First-principles data

With r2SCAN, we obtain for Mg8Pd2Zn (C2/m) a nearest neighbours (Mg–Pd) of 2.69 Å and a nearest neighbours (Mg–Zn) of 2.78 Å.

Calculations on C₈H₅CrNO₃ (P2₁/c, No. 14) with r2SCAN+rVV10 shifted to the HSE06 gap yield an onset of direct absorption at 1 per μm of 3.89 eV, a calculated onset above band gap of 0.00 eV, an onset of direct absorption at 10 per μm of 3.96 eV, a direct absorption at 589 nm of 0.00 per μm and an efficiency of an ideal solar cell 0.5 μm thick by direct absorption of 0.1 %.

Calculations on Sc₂IrPdGa₄ (Amm2, No. 38) with r2SCAN yield a unscreened plasma energy of free electrons of 4.36 eV, a least unscreened plasma energy over polarisations of 3.74 eV, a lowest plasmon of 14.61 eV, a plasmonic quality −ε1/ε2 at 633 nm of 0.14, a sunlight absorbed by an opaque piece of 43 % and a daylight through a 10 nm film of 30 %.

Calculations on Cu12Zn3Ge (P4/mmm) with r2SCAN yield an interband ε2 (0.5 eV) of 88, an interband ε2 (0.75 eV) of 33, an interband ε2 (1 eV) of 15, an interband ε2 (1.25 eV) of 12, an interband ε2 (1.5 eV) of 8.2 and an interband ε2 (2 eV) of 5.3.

With r2SCAN, we obtain for SrSnO₃ (strontium stannate) (P2₁/c, No. 14) a gap slope with pressure of 48.5 meV/GPa, a calculated gap slope with log volume of -5.90 eV, a calculated least direct gap slope with log volume of -6.32 eV and a hydrostatic bulk modulus of 122 GPa.

Calculations on C3H8O6P2Zn (P21/c) with r2SCAN+rVV10 yield an elastic constant (C46) of -1.4 GPa.

Calculations on C₁₅H₁₁Cl₂NO₄ (P1̄, No. 2) with r2SCAN+rVV10 shifted to the HSE06 gap yield a refractive index at 589 nm (at 29° from a) of 1.68, a refractive index at 589 nm (at 31° from c) of 1.83 and a refractive index at 589 nm (at 11° from b) of 1.98.

With r2SCAN, we obtain for CuAg5Zn2 (Amm2) a mean interband ε2 from 800 to 2500 nm of 23.